First-principles data

- barium magnesium germanide BaMg$_4$Ge$_3$ (No. 123), neutral antisite Mg on the Ge sublattice (MgGe) (8-fold site), 32 atoms per supercell: optB86b-vdW density of electronic states g(E) within roughly 0.4 eV on either side of the Fermi level 0.244 states/eV per atom
- AgAuCl4, neutral Cl vacancy (1-fold site) in a sheet, 36-atom cell: r2SCAN+D3(BJ)-ATM E$_{vac}$ − E$_{CBM}$ 6.08 eV
- Ru3PtNi2 (Pmma), (100) surface, 3.7 Å film: GGA-PBEsol (remark: doubtful) density of electronic states g(E) within roughly 0.2 eV on either side of the Fermi level 1.608 states/eV per atom
- magnesium titanium indium nitride MgTi$_4$InN$_2$ (No. 187), P-for-N substitution (PN), substitution level 1/8: r2SCAN meta-GGA density of electronic states g(E) within roughly 0.4 eV on either side of the Fermi level 0.541 states/eV per atom